First-principles data

- monoclinic hafnium oxide (space group P2_1/c), tin–tantalum complex (SnHf–TaHf), lowest formation energy configuration for each q: HSE06 hybrid DFT (remark: not checked against measurements) lowest principal value of the elastic dipole (positive if it expands the crystal) (charge +1, Fermi level at the valence band top) -8.5 eV, middle principal value of the elastic dipole (positive if it expands the crystal) (charge +1, Fermi level at the valence band top) -5.5 eV, highest principal value of the elastic dipole (positive if it expands the crystal) (charge +1, Fermi level at the valence band top) 1.2 eV
- rutile GeO2 (space group P42/mnm), As on Ge's site next to Ga on Ge's site, in its lowest form at each charge: DD-r2SCAN (remark: not checked against measurements) lowest principal value of the elastic dipole (positive if it expands the crystal) (charge 0) 2.1 eV, middle principal value of the elastic dipole (positive if it expands the crystal) (charge 0) 2.3 eV, highest principal value of the elastic dipole (positive if it expands the crystal) (charge 0) 2.8 eV
- ZnO (zinc oxide), sulfur–vacancy complex (SO–VZn), lowest formation energy configuration for each q: HSE06 hybrid DFT (remark: not checked against measurements) lowest principal value of the elastic dipole (positive if it expands the crystal) (charge -2, Fermi level at the valence band top) 6.0 eV, middle principal value of the elastic dipole (positive if it expands the crystal) (charge -2, Fermi level at the valence band top) 7.3 eV, highest principal value of the elastic dipole (positive if it expands the crystal) (charge -2, Fermi level at the valence band top) 8.1 eV
- 4H-silicon carbide (space group P6_3mc), carbon–silicon complex (CSi–SiC), lowest formation energy configuration for each q: DD-r2SCAN (remark: not checked against measurements) lowest principal value of the elastic dipole (positive if it expands the crystal) (charge +1, Fermi level at the valence band top) -0.6 eV, middle principal value of the elastic dipole (positive if it expands the crystal) (charge +1, Fermi level at the valence band top) 6.3 eV, highest principal value of the elastic dipole (positive if it expands the crystal) (charge +1, Fermi level at the valence band top) 10.9 eV
- rhombohedral perovskite lanthanum aluminate, hafnium–strontium complex (HfAl–SrLa), lowest formation energy configuration for each q: HSE06 hybrid DFT (remark: rough, as the host's stress is far from linear; the supercell may bias an open shell's anisotropy; not checked against measurements) lowest principal value of the elastic dipole (positive if it expands the crystal) (charge +1, Fermi level at the valence band top) 17.4 eV, middle principal value of the elastic dipole (positive if it expands the crystal) (charge +1, Fermi level at the valence band top) 21.0 eV, highest principal value of the elastic dipole (positive if it expands the crystal) (charge +1, Fermi level at the valence band top) 23.8 eV
- diamond cubic Si (space group Fd-3m), S on Si's site next to Sn on Si's site, in its lowest form at each charge: DD-r2SCAN lowest principal value of the elastic dipole (positive if it expands the crystal) (charge +1, Fermi level at the valence band top) 4.8 eV, middle principal value of the elastic dipole (positive if it expands the crystal) (charge +1, Fermi level at the valence band top) 7.8 eV, highest principal value of the elastic dipole (positive if it expands the crystal) (charge +1, Fermi level at the valence band top) 7.8 eV
- β-gallium oxide, iron–germanium complex (FeGa–GeGa), lowest formation energy configuration for each q: r2SCAN meta-GGA (remark: the supercell may bias an open shell's anisotropy; not checked against measurements) lowest principal value of the elastic dipole (positive if it expands the crystal) (charge 0) 2.8 eV, middle principal value of the elastic dipole (positive if it expands the crystal) (charge 0) 4.3 eV, highest principal value of the elastic dipole (positive if it expands the crystal) (charge 0) 5.4 eV
- zinc-blende GaP (space group F-43m), Te on P's site next to a vacancy of Ga, in its lowest form at each charge: r2SCAN meta-GGA (remark: the spin is unsure; not checked against measurements) lowest principal value of the elastic dipole (positive if it expands the crystal) (charge 0) 0.4 eV, middle principal value of the elastic dipole (positive if it expands the crystal) (charge 0) 0.4 eV, highest principal value of the elastic dipole (positive if it expands the crystal) (charge 0) 3.4 eV
- HfZrO4 (space group Pc), Y on Hf's site next to interstitial H, an ordered alloy, in its lowest form at each charge: DD-r2SCAN (remark: not checked against measurements) lowest principal value of the elastic dipole (positive if it expands the crystal) (charge -2, Fermi level at the valence band top) 5.5 eV, middle principal value of the elastic dipole (positive if it expands the crystal) (charge -2, Fermi level at the valence band top) 12.3 eV, highest principal value of the elastic dipole (positive if it expands the crystal) (charge -2, Fermi level at the valence band top) 24.3 eV
- MgO (space group Fm-3m), Re on Mg's site, in its lowest form at each charge: r2SCAN meta-GGA (remark: the supercell may bias an open shell's anisotropy; not checked against measurements) lowest principal value of the elastic dipole (positive if it expands the crystal) (charge 0) 3.1 eV, middle principal value of the elastic dipole (positive if it expands the crystal) (charge 0) 3.1 eV, highest principal value of the elastic dipole (positive if it expands the crystal) (charge 0) 5.1 eV
- AlAs (aluminum arsenide), carbon–tellurium complex (CAs–TeAs), lowest formation energy configuration for each q: r2SCAN meta-GGA (remark: not checked against measurements) lowest principal value of the elastic dipole (positive if it expands the crystal) (charge 0) -9.0 eV, middle principal value of the elastic dipole (positive if it expands the crystal) (charge 0) -8.9 eV, highest principal value of the elastic dipole (positive if it expands the crystal) (charge 0) -7.6 eV
- alpha-Al2O3 (space group R-3c), C on O's site next to Si on Al's site, in its lowest form at each charge: r2SCAN meta-GGA (remark: the supercell may bias an open shell's anisotropy; not checked against measurements) lowest principal value of the elastic dipole (positive if it expands the crystal) (charge +1, Fermi level at the valence band top) -2.1 eV, middle principal value of the elastic dipole (positive if it expands the crystal) (charge +1, Fermi level at the valence band top) 1.6 eV, highest principal value of the elastic dipole (positive if it expands the crystal) (charge +1, Fermi level at the valence band top) 12.3 eV
- C-type yttrium oxide, silicon–zirconium complex (SiY–ZrY), lowest formation energy configuration for each q: DD-r2SCAN (remark: the supercell may bias an open shell's anisotropy; not checked against measurements) lowest principal value of the elastic dipole (positive if it expands the crystal) (charge -1, Fermi level at the valence band top) -9.4 eV, middle principal value of the elastic dipole (positive if it expands the crystal) (charge -1, Fermi level at the valence band top) 3.0 eV, highest principal value of the elastic dipole (positive if it expands the crystal) (charge -1, Fermi level at the valence band top) 4.8 eV
- GaN (gallium nitride), fluorine–iron complex (FN–FeGa), lowest formation energy configuration for each q: DD-r2SCAN (remark: not checked against measurements) lowest principal value of the elastic dipole (positive if it expands the crystal) (charge +2, Fermi level at the valence band top) 4.3 eV, middle principal value of the elastic dipole (positive if it expands the crystal) (charge +2, Fermi level at the valence band top) 11.4 eV, highest principal value of the elastic dipole (positive if it expands the crystal) (charge +2, Fermi level at the valence band top) 11.8 eV
- beta-silicon nitride (space group P6_3/m), aluminum–carbon complex (AlSi–CSi), lowest formation energy configuration for each q: r2SCAN meta-GGA (remark: not checked against measurements) lowest principal value of the elastic dipole (positive if it expands the crystal) (charge -1, Fermi level at the valence band top) -11.4 eV, middle principal value of the elastic dipole (positive if it expands the crystal) (charge -1, Fermi level at the valence band top) -8.9 eV, highest principal value of the elastic dipole (positive if it expands the crystal) (charge -1, Fermi level at the valence band top) -8.8 eV
- hafnon (hafnium silicate), fluorine–phosphorus complex (FO–PSi), lowest formation energy configuration for each q: DD-r2SCAN (remark: not checked against measurements) lowest principal value of the elastic dipole (positive if it expands the crystal) (charge 0) 0.4 eV, middle principal value of the elastic dipole (positive if it expands the crystal) (charge 0) 2.4 eV, highest principal value of the elastic dipole (positive if it expands the crystal) (charge 0) 8.5 eV
- alpha-quartz silica, gallium–magnesium complex (GaSi–MgSi), lowest formation energy configuration for each q: r2SCAN meta-GGA (remark: depends on the cell's size; not checked against measurements) lowest principal value of the elastic dipole (positive if it expands the crystal) (charge -1, Fermi level at the valence band top) -10.2 eV, middle principal value of the elastic dipole (positive if it expands the crystal) (charge -1, Fermi level at the valence band top) 11.7 eV, highest principal value of the elastic dipole (positive if it expands the crystal) (charge -1, Fermi level at the valence band top) 15.7 eV
- m-zirconia, germanium–magnesium complex (GeZr–MgZr), lowest formation energy configuration for each q: HSE06 hybrid DFT (remark: the pair may not be bound; not checked against measurements) lowest principal value of the elastic dipole (positive if it expands the crystal) (charge -4, Fermi level at the valence band top) 5.1 eV, middle principal value of the elastic dipole (positive if it expands the crystal) (charge -4, Fermi level at the valence band top) 7.9 eV, highest principal value of the elastic dipole (positive if it expands the crystal) (charge -4, Fermi level at the valence band top) 27.5 eV
- C (space group Fd-3m), Be on C's site next to Ge on C's site, in its lowest form at each charge: r2SCAN meta-GGA (remark: the pair may not be bound) lowest principal value of the elastic dipole (positive if it expands the crystal) (charge -2, Fermi level at the valence band top) 38.4 eV, middle principal value of the elastic dipole (positive if it expands the crystal) (charge -2, Fermi level at the valence band top) 42.0 eV, highest principal value of the elastic dipole (positive if it expands the crystal) (charge -2, Fermi level at the valence band top) 42.0 eV
- AlN (aluminum nitride), hafnium–sulfur complex (HfAl–SN), lowest formation energy configuration for each q: r2SCAN meta-GGA (remark: not checked against measurements) lowest principal value of the elastic dipole (positive if it expands the crystal) (charge +1, Fermi level at the valence band top) 25.1 eV, middle principal value of the elastic dipole (positive if it expands the crystal) (charge +1, Fermi level at the valence band top) 28.0 eV, highest principal value of the elastic dipole (positive if it expands the crystal) (charge +1, Fermi level at the valence band top) 28.3 eV
- CuAu-I ordered In0.5Ga0.5As, carbon–carbon complex (CAs–CAs), ordered alloy, lowest-energy configuration for each charge state: HSE06 hybrid DFT (remark: the pair may not be bound; not checked against measurements) lowest principal value of the elastic dipole (positive if it expands the crystal) (charge -2, Fermi level at the valence band top) -26.2 eV, middle principal value of the elastic dipole (positive if it expands the crystal) (charge -2, Fermi level at the valence band top) -24.1 eV, highest principal value of the elastic dipole (positive if it expands the crystal) (charge -2, Fermi level at the valence band top) -19.3 eV
- InP (indium phosphide), osmium substitutional on indium (OsIn), lowest formation energy configuration for each q: r2SCAN meta-GGA lowest principal value of the elastic dipole (positive if it expands the crystal) (charge 0) -8.7 eV, middle principal value of the elastic dipole (positive if it expands the crystal) (charge 0) -8.4 eV, highest principal value of the elastic dipole (positive if it expands the crystal) (charge 0) -3.5 eV
- alpha-beryllium oxide, fluorine in an interstitial position (F_i), at the global minimum of its migration energy profile: DD-r2SCAN (remark: a rival form or path lies close; not checked against measurements) lowest principal value of the elastic dipole (positive if it expands the crystal) (charge +1, Fermi level at the valence band top) 11.0 eV, middle principal value of the elastic dipole (positive if it expands the crystal) (charge +1, Fermi level at the valence band top) 14.6 eV, highest principal value of the elastic dipole (positive if it expands the crystal) (charge +1, Fermi level at the valence band top) 29.0 eV
- cubic scandium oxide (space group Ia-3), aluminum–vacancy complex (AlSc–VO), lowest formation energy configuration for each q: DD-r2SCAN (remark: the supercell may bias an open shell's anisotropy; not checked against measurements) lowest principal value of the elastic dipole (positive if it expands the crystal) (charge +1, Fermi level at the valence band top) -11.7 eV, middle principal value of the elastic dipole (positive if it expands the crystal) (charge +1, Fermi level at the valence band top) -8.5 eV, highest principal value of the elastic dipole (positive if it expands the crystal) (charge +1, Fermi level at the valence band top) -5.8 eV
- zinc-blende ZnS (space group F-43m), interstitial In, in the lowest form on its migration path: HSE06 hybrid DFT (remark: a rival form or path lies close; not checked against measurements) lowest principal value of the elastic dipole (positive if it expands the crystal) (charge +1, Fermi level at the valence band top) 9.7 eV, middle principal value of the elastic dipole (positive if it expands the crystal) (charge +1, Fermi level at the valence band top) 18.1 eV, highest principal value of the elastic dipole (positive if it expands the crystal) (charge +1, Fermi level at the valence band top) 18.1 eV
- ZnSe (zinc selenide), indium–vacancy complex (InZn–VSe), lowest formation energy configuration for each q: HSE06 hybrid DFT (remark: not checked against measurements) lowest principal value of the elastic dipole (positive if it expands the crystal) (charge +1, Fermi level at the valence band top) 1.2 eV, middle principal value of the elastic dipole (positive if it expands the crystal) (charge +1, Fermi level at the valence band top) 3.6 eV, highest principal value of the elastic dipole (positive if it expands the crystal) (charge +1, Fermi level at the valence band top) 3.6 eV
- c-boron nitride, sulfur–vacancy complex (SN–VN), at the global minimum of its migration energy profile: HSE06 hybrid DFT (remark: the pair may not be bound; not checked against measurements) lowest principal value of the elastic dipole (positive if it expands the crystal) (charge +2, Fermi level at the valence band top) 11.2 eV, middle principal value of the elastic dipole (positive if it expands the crystal) (charge +2, Fermi level at the valence band top) 25.1 eV, highest principal value of the elastic dipole (positive if it expands the crystal) (charge +2, Fermi level at the valence band top) 27.1 eV
- hexagonal lanthanum oxide, yttrium–vacancy complex (YLa–VO), lowest formation energy configuration for each q: HSE06 hybrid DFT (remark: not checked against measurements) lowest principal value of the elastic dipole (positive if it expands the crystal) (charge +2, Fermi level at the valence band top) -4.8 eV, middle principal value of the elastic dipole (positive if it expands the crystal) (charge +2, Fermi level at the valence band top) -4.8 eV, highest principal value of the elastic dipole (positive if it expands the crystal) (charge +2, Fermi level at the valence band top) 0.5 eV
- zinc-blende GaAs (space group F-43m), As on Ga's site next to Be on Ga's site, in its lowest form at each charge: DD-r2SCAN lowest principal value of the elastic dipole (positive if it expands the crystal) (charge +1, Fermi level at the valence band top) -3.8 eV, middle principal value of the elastic dipole (positive if it expands the crystal) (charge +1, Fermi level at the valence band top) -3.7 eV, highest principal value of the elastic dipole (positive if it expands the crystal) (charge +1, Fermi level at the valence band top) -3.3 eV
- ZrSiO4 (zirconium silicate) (space group I4_1/amd), helium in an interstitial position (He_i), at the global minimum of its migration energy profile: GGA-PBEsol (remark: not checked against measurements) lowest principal value of the elastic dipole (positive if it expands the crystal) (charge 0) 0.3 eV, middle principal value of the elastic dipole (positive if it expands the crystal) (charge 0) 1.9 eV, highest principal value of the elastic dipole (positive if it expands the crystal) (charge 0) 5.9 eV
- CaF2 (calcium fluoride) (space group Fm-3m), lanthanum–vacancy complex (LaCa–VF), lowest formation energy configuration for each q: r2SCAN meta-GGA (remark: the supercell may bias an open shell's anisotropy; not checked against measurements) lowest principal value of the elastic dipole (positive if it expands the crystal) (charge +1, Fermi level at the valence band top) 5.2 eV, middle principal value of the elastic dipole (positive if it expands the crystal) (charge +1, Fermi level at the valence band top) 6.1 eV, highest principal value of the elastic dipole (positive if it expands the crystal) (charge +1, Fermi level at the valence band top) 6.1 eV
- bixbyite In2O3 (space group Ia-3), Mg on In's site next to Zr on In's site, in its lowest form at each charge: HSE06 hybrid DFT (remark: the supercell may bias an open shell's anisotropy; not checked against measurements) lowest principal value of the elastic dipole (positive if it expands the crystal) (charge +1, Fermi level at the valence band top) -6.1 eV, middle principal value of the elastic dipole (positive if it expands the crystal) (charge +1, Fermi level at the valence band top) -4.7 eV, highest principal value of the elastic dipole (positive if it expands the crystal) (charge +1, Fermi level at the valence band top) -1.9 eV